Crystal; Space group; Theory; Film's extinction coefficient k at 248 nm; Film's refractive index n at 248 nm
Pd4AuBi; C2/m; r2SCAN, with independent particles; 1.98; 1.66